harmonic transition-state theory on rev-vdW-DF2 run on the reaction MoO2(acac)2* → MoO2(CH3C(O)CC(CH3)O)(acac)* + H* on Mo(110) precovered with 9.1 CO per nm², 1.75 nm² cell, acac: acetylacetonate (remark: this method missed its lab check on clean surfaces' barriers; may be too fast, as any rise to the separated fragments isn't counted) finished: log10 of the forward rate coefficient in s⁻¹ at 200 °C = 7.0, log10 of the forward rate coefficient in s⁻¹ at 300 °C = 8.0, log10 of the forward rate coefficient in s⁻¹ at 400 °C = 8.7, decadic logarithm of the reactive sticking coefficient at 300 °C in the absence of blocking by the layer = 0.0
harmonic transition-state theory on r2SCAN+rVV10//rev-vdW-DF2 run on the reaction Rh(acac)3* → Rh(acac)2* + acac* on Rh(111) precovered with 3.8 CO per nm², 1.57 nm² cell, acac: acetylacetonate (remark: the same calculation in rev-vdW-DF2 missed its lab check on clean surfaces' barriers; the energy of spin polarization is rev-vdW-DF2's; DFT didn't follow the whole path; the slab's lower magnetic state isn't used; may be too fast, as any rise to the separated fragments isn't counted) finished: log10 of the forward rate coefficient in s⁻¹ at 200 °C = -0.6, log10 of the forward rate coefficient in s⁻¹ at 300 °C = 1.9, log10 of the forward rate coefficient in s⁻¹ at 400 °C = 3.6